Computed values

Within r2SCAN, cuprous aluminum tetrachloride in P2/m (-1.2% [100] uniaxial strain) (remark: doubtful: it includes the strain energy of another functional's geometry) is found to have a strain-induced change in total energy of 1.599 meV per atom.